Calculated properties

Task: estimate the DFT-PBEsol result for Li5Zn4 (P-3m1).
Answer: lowest optical phonon at the zone centre (negative if imaginary) 75.01 cm⁻¹, resistivity from phonons at 300 K (in the basal plane) 9.637 μΩ cm, resistivity from phonons at 300 K (along c) 15.64 μΩ cm, electron-phonon coupling constant λ 0.455 and electrons' mean free path at 300 K 9.183 nm

Task: estimate the PET-MAD-S 1.6 (machine-learned potential) result for BaRhZn2 (R3m).
Answer: lowest optical phonon at the zone centre (negative if imaginary) 52.19 cm⁻¹

Task: estimate the PET-OMAD-S (machine-learned potential) result for PbSi3CGe3 (Amm2).
Answer: lowest optical phonon at the zone centre (negative if imaginary) 46.92 cm⁻¹

Task: estimate the r²SCAN+D3(BJ) result for ZrTeSe4 (C2/m).
Answer: lowest optical phonon at the zone centre (negative if imaginary) 42.22 cm⁻¹

Q: What does DFT-PBEsol give for tetragonal Li2AgAsS4 (I-42m, No. 121)?
A: The lowest optical phonon at the zone centre (negative if imaginary) is 48.79 cm⁻¹, the mean electronic relative permittivity is 6.513, the long-wavelength refractive index (mean over directions) is 2.552 and the birefringence (extraordinary less ordinary index) is -0.217.

Q: What does hybrid DFT (HSE06) give for monoclinic KMgCuS2 (P2/c, No. 13)?
A: The lowest optical phonon at the zone centre (negative if imaginary) is 50.67 cm⁻¹.

Task: estimate the DFT (r2SCAN) result for MgHg4SeTe4 (Imm2).
Answer: lowest optical phonon at the zone centre (negative if imaginary) 12.01 cm⁻¹

Task: estimate the DFT-PBEsol result for M'-yttrium orthotantalate ((010)-plane biaxial strain: -1%).
Answer: lowest optical phonon at the zone centre (negative if imaginary) 120.3 cm⁻¹, mean electronic relative permittivity 4.696 and long-wavelength refractive index (mean over directions) 2.167

Q: What does DFT (r2SCAN) give for Ru2Cu2Co (Immm) (on the lattice of Ru2Rh2Co)?
A: The lowest optical phonon at the zone centre (negative if imaginary) is 87.56 cm⁻¹.

Task: estimate the DFT-PBEsol result for tetragonal NaLiMgSe2 (I-4m2, No. 119) (remark: doubtful: two programs disagree under PBEsol).
Answer: lowest optical phonon at the zone centre (negative if imaginary) 65.10 cm⁻¹

Task: estimate the DFT (r2SCAN) result for La2PdCuGe2 (P-6m2) (+2.4% uniaxial strain along [1-100]).
Answer: lowest optical phonon at the zone centre (negative if imaginary) 36.11 cm⁻¹

Task: estimate the DFT-PBEsol result for tetragonal TiVCu2Ge4 (P4mm, No. 99).
Answer: lowest optical phonon at the zone centre (negative if imaginary) 99.43 cm⁻¹, resistivity from phonons at 300 K (in the basal plane) 27.00 μΩ cm, resistivity from phonons at 300 K (along c) 67.36 μΩ cm, electron-phonon coupling constant λ 0.192 and electrons' mean free path at 300 K 10.50 nm

Q: What does DFT-PBEsol give for orthorhombic IrRh2Zn (Cmmm, No. 65)?
A: The lowest optical phonon at the zone centre (negative if imaginary) is 75.35 cm⁻¹.

Q: What does DFT (r2SCAN) give for trigonal Hf3TiBi2P2 (P3m1, No. 156)?
A: The lowest optical phonon at the zone centre (negative if imaginary) is 68.42 cm⁻¹.

Q: What does CHGNet 0.3.0 (machine-learned potential) give for B2 MnRh ((110)-plane biaxial strain: +0.8%)?
A: The lowest optical phonon at the zone centre (negative if imaginary) is 67.67 cm⁻¹.

Q: What does DFT-PBEsol give for cubic PbZn3S4 (P-43m, No. 215)?
A: The lowest optical phonon at the zone centre (negative if imaginary) is 52.86 cm⁻¹, the mean electronic relative permittivity is 7.066, the long-wavelength refractive index (mean over directions) is 2.658 and the birefringence (extraordinary less ordinary index) is 0.000.

Q: What does DFT (r2SCAN) give for rhombohedral CaCd2Zn2Se5 (R3m, No. 160)?
A: The lowest optical phonon at the zone centre (negative if imaginary) is 12.12 cm⁻¹.

Task: estimate the DFT (r2SCAN) result for cubic BaGaH5 (F-43m, No. 216).
Answer: lowest optical phonon at the zone centre (negative if imaginary) 112.6 cm⁻¹

Q: What does DFT-PBEsol give for orthorhombic Au2TiSe3 (Imm2, No. 44)?
A: The lowest optical phonon at the zone centre (negative if imaginary) is -38.27 cm⁻¹.

Q: What does MACE-MPA-0 (machine-learned potential) give for tetragonal VMoTaO6 (P4_2nm, No. 102) (remark: not the ground state)?
A: The lowest optical phonon at the zone centre (negative if imaginary) is 75.20 cm⁻¹.

Q: What does DFT (r2SCAN) give for tetragonal NiPtCu8 (P4/m, No. 83) (under biaxial strain of +1.6% in the (001) plane, other dimensions fixed)?
A: The lowest optical phonon at the zone centre (negative if imaginary) is 105.9 cm⁻¹.

Q: What does DFT (r2SCAN) give for La4N2S3 (C2/c)?
A: The lowest optical phonon at the zone centre (negative if imaginary) is 69.50 cm⁻¹, the mean electronic relative permittivity is 6.323 and the long-wavelength refractive index (mean over directions) is 2.515.

Task: estimate the DFT (r2SCAN) result for cubic Mn2CoSn (F-43m, No. 216) (+2.4% strain along the [111] axis, no transverse cell relaxation).
Answer: lowest optical phonon at the zone centre (negative if imaginary) 119.2 cm⁻¹

Task: estimate the DFT-PBEsol result for cubic MgHe2TiF6 (Fm-3m, No. 225).
Answer: lowest optical phonon at the zone centre (negative if imaginary) 71.12 cm⁻¹, mean electronic relative permittivity 2.273, long-wavelength refractive index (mean over directions) 1.508 and birefringence (extraordinary less ordinary index) 0.000